First-principles data

crystal & space group & theory & maximum directional lattice thermal conductivity at 300 K from the Boltzmann transport equation with r2SCAN [W/mK] \\
\hline
Zn2AuInTe4 & I-4, No. 82 & DFT-r2SCAN & 1.04 \\